| formula | space group | functional | energy of mixing from GaN and GaP in the F-43m structure [meV/atom] |
|---|---|---|---|
| Ga4PN3 | P-43m | PET-OMAD-S (machine-learned potential) | 192.3 |
| Ga4P3N | P-43m | PET-OMAD-S (machine-learned potential) | 131.6 |